AgVMoO5(TeO3) (space group P-1, no. 2) | r2SCAN meta-GGA | net magnetic moment μ 0.00 μB/atom
Cd2Sn5Te8 (space group R-3m) | r2SCAN meta-GGA | net magnetic moment μ 0.00 μB/atom